Computed values

When gaseous Te(tBu) (name: (tert-butyl)tellurium) is calculated with G0W0@ωB97X-D3(BJ)//ωB97X-D3(BJ) (remark: not checked against measurements), the IE of occupied level 7, numbered from the top with degenerate levels merged is 13.4 eV, the IE of occupied level 8, numbered from the top with degenerate levels merged is 14.0 eV, the IE of occupied level 9, numbered from the top with degenerate levels merged is 15.3 eV, the IE of occupied level 10, numbered from the top with degenerate levels merged is 15.4 eV, the IE of occupied level 11, numbered from the top with degenerate levels merged is 17.6 eV and the IE of occupied level 12, numbered from the top with degenerate levels merged is 19.2 eV. We ran G0W0@ωB97X-D3(BJ)//ωB97X-D3(BJ) on gaseous CH2FCH=CH2 (name: 3-fluoropropene) and found that its IE of occupied level 7, numbered from the top with degenerate levels merged is 17.4 eV and its IE of occupied level 8, numbered from the top with degenerate levels merged is 19.2 eV. We ran G0W0@ωB97X-D3(BJ)//ωB97X-D3(BJ) on gaseous Zr(iPr)Cl3 (name: trichloro(isopropyl)zirconium) (remark: not checked against measurements) and found that its IE of occupied level 7, numbered from the top with degenerate levels merged is 13.1 eV, its IE of occupied level 8, numbered from the top with degenerate levels merged is 13.3 eV, its IE of occupied level 9, numbered from the top with degenerate levels merged is 14.2 eV, its IE of occupied level 10, numbered from the top with degenerate levels merged is 14.6 eV, its IE of occupied level 11, numbered from the top with degenerate levels merged is 15.4 eV and its IE of occupied level 12, numbered from the top with degenerate levels merged is 15.9 eV. We ran G0W0@ωB97X-D3(BJ)//ωB97X-D3(BJ) on gaseous NbFCl4 (name: tetrachlorofluoroniobium) (remark: not checked against measurements) and found that its IE of occupied level 7, numbered from the top with degenerate levels merged is 15.8 eV, its IE of occupied level 8, numbered from the top with degenerate levels merged is 16.5 eV, its IE of occupied level 9, numbered from the top with degenerate levels merged is 25.3 eV, its IE of occupied level 10, numbered from the top with degenerate levels merged is 25.9 eV and its IE of occupied level 11, numbered from the top with degenerate levels merged is 35.8 eV. We ran G0W0@ωB97X-D3(BJ)//ωB97X-D3(BJ) on gaseous TiCl(NMe2)2 (name: chlorobis(dimethylamido)titanium) (remark: not checked against measurements) and found that its IE of occupied level 7, numbered from the top with degenerate levels merged is 12.0 eV, its IE of occupied level 8, numbered from the top with degenerate levels merged is 12.0 eV, its IE of occupied level 9, numbered from the top with degenerate levels merged is 13.1 eV, its IE of occupied level 10, numbered from the top with degenerate levels merged is 13.4 eV, its IE of occupied level 11, numbered from the top with degenerate levels merged is 14.0 eV and its IE of occupied level 12, numbered from the top with degenerate levels merged is 15.3 eV. When gaseous VEt3(OH) (name: triethyl(hydroxo)vanadium) is calculated with G0W0@ωB97X-D3(BJ)//ωB97X-D3(BJ) (remark: not checked against measurements), the IE of occupied level 7, numbered from the top with degenerate levels merged is 12.3 eV, the IE of occupied level 8, numbered from the top with degenerate levels merged is 12.4 eV, the IE of occupied level 9, numbered from the top with degenerate levels merged is 12.5 eV, the IE of occupied level 10, numbered from the top with degenerate levels merged is 12.8 eV, the IE of occupied level 11, numbered from the top with degenerate levels merged is 13.0 eV and the IE of occupied level 12, numbered from the top with degenerate levels merged is 13.1 eV. When gaseous InCl(OEt) (name: chloro(ethoxo)indium) is calculated with G0W0@ωB97X-D3(BJ)//ωB97X-D3(BJ) (remark: not checked against measurements), the IE of occupied level 7, numbered from the top with degenerate levels merged is 12.5 eV, the IE of occupied level 8, numbered from the top with degenerate levels merged is 13.0 eV, the IE of occupied level 9, numbered from the top with degenerate levels merged is 13.5 eV, the IE of occupied level 10, numbered from the top with degenerate levels merged is 13.8 eV, the IE of occupied level 11, numbered from the top with degenerate levels merged is 14.7 eV and the IE of occupied level 12, numbered from the top with degenerate levels merged is 15.6 eV. When gaseous BCpCl2 (name: dichloro(cyclopentadienyl)borane) is calculated with G0W0@ωB97X-D3(BJ)//ωB97X-D3(BJ), the IE of occupied level 7, numbered from the top with degenerate levels merged is 13.7 eV, the IE of occupied level 8, numbered from the top with degenerate levels merged is 14.2 eV, the IE of occupied level 9, numbered from the top with degenerate levels merged is 14.5 eV, the IE of occupied level 10, numbered from the top with degenerate levels merged is 15.2 eV, the IE of occupied level 11, numbered from the top with degenerate levels merged is 16.9 eV and the IE of occupied level 12, numbered from the top with degenerate levels merged is 17.6 eV. When gaseous TiCl(OMe)2 (name: chlorodimethoxotitanium) is calculated with G0W0@ωB97X-D3(BJ)//ωB97X-D3(BJ) (remark: not checked against measurements), the IE of occupied level 7, numbered from the top with degenerate levels merged is 12.2 eV, the IE of occupied level 8, numbered from the top with degenerate levels merged is 15.6 eV, the IE of occupied level 9, numbered from the top with degenerate levels merged is 15.8 eV, the IE of occupied level 10, numbered from the top with degenerate levels merged is 15.8 eV, the IE of occupied level 11, numbered from the top with degenerate levels merged is 16.0 eV and the IE of occupied level 12, numbered from the top with degenerate levels merged is 22.3 eV. When gaseous MoCl(NCMe) (name: (acetonitrile)chloromolybdenum) is calculated with G0W0@ωB97X-D3(BJ)//ωB97X-D3(BJ) (remark: not checked against measurements; a ground state's spin is unsure), the IE of occupied level 7, numbered from the top with degenerate levels merged is 10.8 eV, the IE of occupied level 8, numbered from the top with degenerate levels merged is 13.9 eV, the IE of occupied level 9, numbered from the top with degenerate levels merged is 16.2 eV, the IE of occupied level 10, numbered from the top with degenerate levels merged is 17.1 eV, the IE of occupied level 11, numbered from the top with degenerate levels merged is 18.6 eV and the IE of occupied level 12, numbered from the top with degenerate levels merged is 22.3 eV. We ran G0W0@ωB97X-D3(BJ)//ωB97X-D3(BJ) on gaseous IrF (name: iridium monofluoride) (remark: not checked against measurements) and found that its IE of occupied level 7, numbered from the top with degenerate levels merged is 10.6 eV, its IE of occupied level 8, numbered from the top with degenerate levels merged is 11.1 eV, its IE of occupied level 9, numbered from the top with degenerate levels merged is 13.8 eV, its IE of occupied level 10, numbered from the top with degenerate levels merged is 14.5 eV, its IE of occupied level 11, numbered from the top with degenerate levels merged is 14.7 eV and its IE of occupied level 12, numbered from the top with degenerate levels merged is 15.4 eV. When gaseous Ru(PhEt)(C4H6) (name: (butadiene)(ethylbenzene)ruthenium) is calculated with G0W0@ωB97X-D3(BJ)//ωB97X-D3(BJ) (remark: not checked against measurements), the IE of occupied level 7, numbered from the top with degenerate levels merged is 10.6 eV, the IE of occupied level 8, numbered from the top with degenerate levels merged is 12.2 eV, the IE of occupied level 9, numbered from the top with degenerate levels merged is 12.6 eV, the IE of occupied level 10, numbered from the top with degenerate levels merged is 13.1 eV, the IE of occupied level 11, numbered from the top with degenerate levels merged is 13.4 eV and the IE of occupied level 12, numbered from the top with degenerate levels merged is 14.3 eV.